DFT results

Ti-Nb compound TiNb15 [Pm-3m, No. 221], biaxially strained by +1.6% in the (110) plane by HISS => density of states within about 0.4 eV of the Fermi energy 1.125 states/eV per atom, energy relative to the unstrained structure 1.664 meV atom⁻¹, mean in-plane normal stress in the tension-positive convention -0.438 GPa
GaIn5N3As3 [P3m1, No. 156], 10 GPa by r2SCAN => density of states within about 0.4 eV of the Fermi energy 0.253 states/eV per atom
zirconium tungsten platinum sulfide ZrW2PtS8 [P3m1, No. 156] by r2SCAN => density of states within about 0.4 eV of the Fermi energy 0.259 states/eV per atom
La-Pd-Hg compound La3Pd4Hg4 [Immm, No. 71] by r²SCAN+D3(BJ)-ATM+SOC => density of states within about 0.4 eV of the Fermi energy 0.521 states/eV per atom
Ir8Ni3 [C2/m], at 7.5 GPa by rev-vdW-DF2 => density of states within about 0.4 eV of the Fermi energy 1.170 states/eV per atom
InNbH5 [Imma] by vdW-DF-cx => density of states within about 0.4 eV of the Fermi energy 0.326 states/eV per atom
Np-Al-Ga compound NpAlGa [P6/mmm, No. 191], ordered, space group P6/mmm, 40% unlike pairs by HISS => density of states within about 0.4 eV of the Fermi energy 0.412 states/eV per atom, spin polarization P close to the Fermi level 5.67 %, highest spin moment of any atom 3.690 Bohr magnetons
SnPb14Si [R3m] by PBEsol => density of states within about 0.4 eV of the Fermi energy 0.299 states/eV per atom